| compound | symmetry | case | theory | result | lab value |
|---|---|---|---|---|---|
| HfSiO4 | I41/amd | -1% biaxial strain in the (110) plane | r2SCAN0 | calculated band gap Eg 8.52 eV | unstrained HfSiO4 (amorphous): band gap 6.0 eV |
| Mg3ZnS3Te | R3m, No. 160 | - | r2SCAN meta-GGA | average electron effective mass 0.29 m_e | - |